Calculated properties

Crystal  Symmetry  Method  Result
LaSc4Si4  P212121  r²SCAN  local magnetic moment on La 0.07 Bohr magnetons
tetragonal La<sub>3</sub>MnN<sub>5</sub>  I4/mcm  r²SCAN  local magnetic moment on Mn 0.83 Bohr magnetons
orthorhombic Co<sub>2</sub>In<sub>2</sub>Ga  Immm  r²SCAN  local magnetic moment on Co 1.29 Bohr magnetons; local magnetic moment on In -0.03 Bohr magnetons; local magnetic moment on Ga -0.05 Bohr magnetons
orthorhombic Ni<sub>3</sub>Ir  Pmmn  r²SCAN  local magnetic moment on Ir 0.95 Bohr magnetons